[DFT (LDA)] tetragonal Ag2MgGeS4 (100) in I-4, no. 82, 5.6 Å thick film: ionization energy = 6.0 eV
[DFT-HSE06] SrSn2Te3 in P-3m1, (11-20) surface, 4.5 Å film: ionization energy = 5.0 eV
[DFT-r2SCAN] monoclinic nickel phosphorus triselenide in C2/m, no. 12, freestanding sheet, number of layers: 2 (remark: not the ground state): ionization energy = 5.2 eV
[DFT (LDA)] monoclinic SnSrS2 (100) in P2_1/m, no. 11, 8.4 Å thick film: ionization energy = 4.5 eV
[MGGAC] tetragonal AlCsTe2 (100) in I4/mcm, no. 140, 13.4 Å thick film: ionization energy = 5.7 eV
[HSE06@PBE] rhombohedral ZnMgSSe (11-20) in R3m, no. 160, 4.0 Å thick film: ionization energy = 7.0 eV
[DFT-PBEsol] CsAgCdTe2 in I-4m2, (100) surface, 6.8 Å film: ionization energy = 3.7 eV
[optB88-vdW] alpha-cristobalite silicon dioxide (001), 8.8 Å thick film: ionization energy = 8.3 eV; vs experimental value: SiO2 (amorphous): ionisation energy = 9.4 eV